{"formula": "FeB-type TiSi", "sg": "Pnma", "xc": "SevenNet-l3i5 (machine-learned potential)", "ΔEf [eV atom⁻¹]": -0.80, "experiment": "formation enthalpy -39.2 kcal/mol (298 K)"}
{"formula": "BaSrHfPbO6", "sg": "Pmmm", "xc": "DFT-PBE", "remark": "doubtful: it includes the strain energy of another functional's geometry", "ΔEf [eV atom⁻¹]": -2.48}
{"formula": "niobium vanadium phosphide NbVP2", "sg": "#44", "xc": "DFT-PBE", "ΔEf [eV atom⁻¹]": -0.91}
{"formula": "zirconium vanadium nitride Zr2VN3", "sg": "#164", "xc": "PET-OMAD-S (machine-learned potential)", "ΔEf [eV atom⁻¹]": -1.64}
{"formula": "Y2ZnHg", "sg": "Fm-3m", "xc": "DFT (LDA)", "remark": "doubtful: it includes the strain energy of another functional's geometry", "ΔEf [eV atom⁻¹]": -0.46}
{"formula": "Cu5Zn2 intermetallic", "sg": "#166", "xc": "PET-OMat-S (machine-learned potential)", "ΔEf [eV atom⁻¹]": -0.03}
{"formula": "beta-NaFeO2-type magnesium silicon nitride", "xc": "SevenNet-l3i5 (machine-learned potential)", "ΔEf [eV atom⁻¹]": -1.21}
{"formula": "iridium nickel germanide IrNiGe2", "sg": "#31", "xc": "DFT-PBE", "ΔEf [eV atom⁻¹]": -0.33}
{"formula": "MoTiCS", "sg": "#187", "xc": "DFT-PBE", "ΔEf [eV atom⁻¹]": -0.79}
{"formula": "GeSiO4", "sg": "C2221", "xc": "TPSS", "remark": "doubtful: it includes the strain energy of another functional's geometry", "ΔEf [eV atom⁻¹]": -2.27}
{"formula": "calcium lead sulfide CaPbS2", "sg": "#166", "xc": "rSCAN", "remark": "doubtful: it includes the strain energy of another functional's geometry", "ΔEf [eV atom⁻¹]": -1.54}
{"formula": "Ge4SOSeTe", "sg": "#6", "xc": "rVV10", "ΔEf [eV atom⁻¹]": -0.42}